DLPNO-CCSD(T)/CBS//B3LYP-D4 plus ωB97M-V/SMD solvation run on the aqueous reaction H2O + In(OH)2(NHInF(OH)(H2O))(H2O) → In(OH)2(NH2)(H2O) + InF(OH)2(H2O), undissociated molecules at 1 mol/L in pure water, no explicit solvent (remark: checked against only a few measurements) finished: free-energy change ΔG from reactants to products at 25 °C = 5.0 kJ mol⁻¹
PBE0-D3(BJ)/SMD//B3LYP-D4 run on HF + SiHF(GeH₃)₂ → SiF₂(GeH₃)₂ + H₂ (in water), undissociated molecules at 1 mol/L in pure water, no explicit solvent (remark: checked against only a few measurements; the continuum hydrates HF too weakly) finished: free-energy change ΔG from reactants to products at 25 °C = -96.0 kJ mol⁻¹
PBE0-D3(BJ)/SMD//B3LYP-D4 run on H₂O₂ + GeHF(GeH₃)₂ → H₂O + GeF(OH)(GeH₃)₂ (in water), undissociated molecules at 1 mol/L in pure water, no explicit solvent (remark: checked against only a few measurements) finished: free-energy change ΔG from reactants to products at 25 °C = -370.6 kJ mol⁻¹
LC-ωPBE-D3(BJ)/SMD//B3LYP-D4 run on the aqueous reaction CH3C(O)OOH + Ge(OH)(GeH3)(SiH3)2 → CH3COOH + Ge(OH)(GeH3)(SiH3)(OSiH3), undissociated molecules at 1 mol/L in pure water, no explicit solvent (remark: checked against only a few measurements) finished: free-energy change ΔG from reactants to products at 25 °C = -440.4 kJ mol⁻¹
ωB97M-V/SMD//B3LYP-D4 run on the aqueous reaction C2H10O3Si3 (SMILES C[Si]1(C)O[SiH2]O[SiH2]O1) + HF → SiF(CH3)2(OSiH2OSiH2OH), undissociated molecules at 1 mol/L in pure water, no explicit solvent (remark: checked against only a few measurements; the continuum hydrates HF too weakly) finished: free-energy change ΔG from reactants to products at 25 °C = -23.3 kJ mol⁻¹, ΔE_elec of reaction = -57.2 kJ mol⁻¹
ωB97M-V/SMD//B3LYP-D4 run on SiF(OSiH₃)₃ + NH₂OH → SiF(ONH₂)(OSiH₃)₂ + SiH₃(OH) (in water), undissociated molecules at 1 mol/L in pure water, no explicit solvent (remark: checked against only a few measurements) finished: free-energy change ΔG from reactants to products at 25 °C = 19.2 kJ mol⁻¹, ΔE_elec of reaction = 18.9 kJ mol⁻¹
PBE0-D3(BJ)/SMD//B3LYP-D4 run on aqueous-phase reaction between H₃PO₄ and SiF₂(OH)(NHSiH₃) giving SiF₂(OH)(OP(O)(OH)₂) and SiH₃(NH₂), undissociated molecules at 1 mol/L in pure water, no explicit solvent (remark: checked against only a few measurements) finished: free-energy change ΔG from reactants to products at 25 °C = -9.2 kJ mol⁻¹
ωB97M-V/C-PCM//B3LYP-D4 run on Si(CH₃)₃(OSiF₃) + HF → Si(OH)(CH₃)₃ + SiF₄ (in water), undissociated molecules at 1 mol/L in pure water, no explicit solvent (remark: checked against only a few measurements) finished: free-energy change ΔG from reactants to products at 25 °C = 2.8 kJ mol⁻¹
DLPNO-CCSD(T)/CBS//B3LYP-D4 plus ωB97M-V/SMD solvation run on reaction in water with H₂O₂ and Sn(OH)₃(NHSn(OH)₃) as reactants and Sn(OH)₃(OOH) and Sn(OH)₃(NH₂) as products, undissociated molecules at 1 mol/L in pure water, no explicit solvent (remark: checked against only a few measurements) finished: free-energy change ΔG from reactants to products at 25 °C = 5.2 kJ mol⁻¹
PBE0-D3(BJ)/SMD//B3LYP-D4 run on HF + TiF₃(NH₂) → NH₃ + TiF₄ (in water), undissociated molecules at 1 mol/L in pure water, no explicit solvent (remark: checked against only a few measurements; the continuum hydrates HF too weakly) finished: free-energy change ΔG from reactants to products at 25 °C = -76.6 kJ mol⁻¹
ωB97M-V/C-PCM//B3LYP-D4 run on CH₃C(O)OOH + Si(OH)(SiH₃)₃ → CH₃COOH + Si(OH)(SiH₃)₂(OSiH₃) (in water), undissociated molecules at 1 mol/L in pure water, no explicit solvent (remark: checked against only a few measurements) finished: free-energy change ΔG from reactants to products at 25 °C = -520.9 kJ mol⁻¹
DLPNO-CCSD(T)/CBS//B3LYP-D4 plus ωB97M-V/SMD solvation run on aqueous-phase reaction between H₂SO₄ and Si(OH)₃(NHSiH₃) giving Si(OH)₃(OS(O)₂(OH)) and SiH₃(NH₂), undissociated molecules at 1 mol/L in pure water, no explicit solvent (remark: checked against only a few measurements) finished: free-energy change ΔG from reactants to products at 25 °C = -23.3 kJ mol⁻¹